compound, symmetry, theory, result
copper gold fluoride (CuAu₂F₈), No. 2, r2SCAN+rVV10, monolayer electron affinity χ 6.56 eV; net magnetisation M of the isolated layer 1 μB per formula unit; vertical distance between the top and bottom atoms of a layer 2.76 Å; interlayer d-spacing of the bulk 5.09 Å; closest atomic contact between neighboring layers 2.66 Å
indium tin telluride (InSnTe), No. 166, r2SCAN+rVV10, monolayer electron affinity χ 4.27 eV; vertical distance between the top and bottom atoms of a layer 9.22 Å; strain ε of the layer when freed from the bulk -0.2 %; interlayer d-spacing of the bulk 12.54 Å; closest atomic contact between neighboring layers 4.21 Å
lead titanium oxide (PbTiO₃), No. 11, r2SCAN+rVV10, monolayer electron affinity χ 2.07 eV; vertical distance between the top and bottom atoms of a layer 4.43 Å; interlayer d-spacing of the bulk 6.30 Å; closest atomic contact between neighboring layers 3.30 Å
Ni(NO₃)₂·2H₂O, No. 14, r2SCAN+U+rVV10, monolayer electron affinity χ 3.73 eV; net magnetisation M of the isolated layer 2 μB per formula unit; vertical distance between the top and bottom atoms of a layer 4.95 Å; interlayer d-spacing of the bulk 5.61 Å; closest atomic contact between neighboring layers 1.91 Å